First-principles data

At the r²SCAN+rVV10 level, lanthanum-doped wurtzite Al₀.₈₃Sc₀.₁₇N (4.17% of cation sites) (zero stress, single Al₃₈Sc₈La₂N₄₈ SQS, monodomain state) shows a clamped-ion piezoelectric constant e33 of -0.54 C m⁻², an e33 − e33^(0), with e33^(0) the clamped-ion term of 2.35 C m⁻² and a clamped-ion elastic constant C33 of 400 GPa.